Task: estimate the DFT-r2SCAN result for GeO8WY2 [I-4, #82].
Answer: volume 12 Å³ per atom

Task: estimate the r2SCAN+U result for monoclinic double perovskite CrO6SbSr2 [C2/m, #12].
Answer: highest mode slope 7.1 cm-1/GPa, highest mode Gruneisen parameter 1.52, least Gruneisen parameter of modes from 50 cm-1 0.5 and bulk modulus 171 GPa

Q: What does r2SCAN+U give for As2CoO7Sr [P21/c, #14] (at T = 600 K)?
A: The lattice thermal conductivity within one 100 nm grain (a) is 1.4 W/(m K), the lattice thermal conductivity within one 100 nm grain (b) is 1.4 W/(m K) and the lattice thermal conductivity within one 100 nm grain (c) is 1.3 W/(m K).

Q: What does DFT-r2SCAN give for InPd2 [Pnma, #62]?
A: The mean on site force constant (Pd) is 102 N/m and the mean on site force constant (In) is 130 N/m.